Compound  Space group  Case  Functional  Remark  Result
Cl on O's site in amorphous In-Zn oxide (In:Zn = 1:5)  -  at an O site originally bonded to Zn at 1.98 Å, Zn at 2.01 Å, In at 2.16 Å, In at 2.23 Å  HSE06 (relaxed in HSE06)  a learned potential made the glass; not checked against measurements; one site in one model  O vacancy filling energy relative to ½Cl₂ (q = 0 empty, q = +1 filled, EF at the CBM, negative if exothermic) -2.32 eV; O vacancy filling energy relative to ½Cl₂ (q = +2 empty, q = +1 filled, EF at the CBM, negative if exothermic) -2.45 eV
amorphous phase of In-Ga-Zn-O with 1:1:4 cation stoichiometry  -  Zn atom (bonded to 4 O; 3.49 Å from the defect) at interstitial H (charge -1; as a hydroxyl; nearest metals Zn at 2.4 Å, Zn at 2.5 Å, Ga at 2.5 Å, Ga at 2.8 Å and In at 3.2 Å)  r²SCAN  such values missed their lab check; a learned potential made the glass; it may ionize in a larger cell; metals trap two of the electrons, and in HSE06 such forms are almost never as stable as charge +1; includes a lasting rearrangement of the glass  ⁶⁷Zn C_Q 25.3 MHz; quadrupolar asymmetry parameter ηQ 0.33
the gas-phase reaction Ti(iBu)(NMe2)3 → TiH(NMe2)3 + Me2C=CH2  -  -  transition-state theory on ωB97M-V//PBE0-D3(BJ)  not checked against measurements  log10 of the high-pressure-limit rate constant in s⁻¹ at 200 °C -2.4; log10 of the high-pressure-limit rate constant in s⁻¹ at 300 °C 0.3; log10 of the high-pressure-limit rate constant in s⁻¹ at 400 °C 2.2
near-interfacial C_i defect in the SiO₂-on-4H-SiC(11̄00) structure  -  0.9 Å into the 4H-SiC from interface 1, bonded to 3 C at charge +2, bonded to 3 C + 1 Si at charge -4  r²SCAN  one site in one model; includes a wider rearrangement of the stack; the defect moves or rebonds away from this site; the same calculation in HSE06 missed its lab check  effective correlation energy U_eff at charge state +1 1.19 eV; effective correlation energy U_eff at charge state 0 1.27 eV
aqueous-phase Si–N bond breaking by HF in silicon nitride modeled by the Si(NH₂)₃-N(SiH₃)₂ cluster  -  3 additional explicit H₂O, etchant at 1 mol L⁻¹, associative reaction path  DLPNO-CCSD(T)/CBS//B3LYP-D4 plus ωB97M-V/SMD solvation  this method missed its lab check  Gibbs energy of the third reaction intermediate (adduct) minus the summed Gibbs energies of the individual reactants at 25 °C -47.4 kJ mol⁻¹; G(TS4) − G(separated reactants) at 25 °C (TS4 involving 2 H transfers) 28.6 kJ mol⁻¹; ΔG_IM4 relative to the sum of the isolated reactants (adduct, T = 25 °C) 15.7 kJ mol⁻¹; Gibbs energy ΔG of the post-reactive complex relative to the reactants at infinite separation (25 °C) -70.6 kJ mol⁻¹
Ru  P6₃/mmc, hexagonal  interstitial H paired with Al substituting for Ru, supercell size: 96 sites  PBEsol on rescaled r2SCAN geometries  not checked against measurements  Eb of the most stable configuration found (Eb > 0 for attraction) 0.060 eV
Si(110), with one H on each top Si atom  -  etch step (*Si)(*SiH)2SiH + H2O(g) + H2O(g) → (*Si)(*SiH)SiH(OH) + *SiH2 + H2O(g) (H2O breaking the Si-Si chain bond, with a second H2O as the proton's relay), 1.25 nm² cell  r2SCAN+rVV10  its k-points omit Γ, so the gap may be too wide  vacuum-aligned HOMO level of the starting slab -5.31 eV; E_LUMO (slab, before reaction, vs. vacuum) -3.23 eV; highest occupied energy level of the slab relative to vacuum after the reaction step and removal of any gaseous product -5.42 eV
the reaction MoCl5* + H* → MoCl4* + HCl* on Si-terminated hexagonal MoSi2(10-11)  -  -  optB88-vdW//rev-vdW-DF2  this method puts whole depositions too far uphill; the surface itself rearranges  energy of reaction with all species adsorbed separately 0.93 eV